First-principles data

DFT-r2SCAN predicts that Rh<sub>6</sub>U<sub>2</sub>B (Fm-3m) (NM calculation) has an atomic volume of 15 Å^3/atom.
DFT-PBE predicts that SnRhNd (P-62m) has an atomic volume of 23 Å^3/atom.
r2SCAN+U predicts that Mn2VOF5 (Pmn21) has an atomic volume of 12 Å^3/atom.
DFT-PBE predicts that Mn<sub>6</sub>CrC<sub>3</sub> (P6<sub>3</sub>mc) has an atomic volume of 9 Å^3/atom.
r2SCAN+rVV10 gives W<sub>2</sub>O<sub>3</sub>Cl<sub>4</sub> (C2/m) an atomic volume of 20 Å^3/atom.
r2SCAN+rVV10 gives Fe<sub>2</sub>Cs<sub>4</sub>S<sub>5</sub> (P-1) an atomic volume of 33 Å^3/atom.
DFT-PBE gives PtTi<sub>3</sub>B<sub>4</sub> (Pmmm) an atomic volume of 10 Å^3/atom.
r2SCAN+rVV10 gives CsNiTaTeSe2 (Cmcm) an atomic volume of 26 Å^3/atom.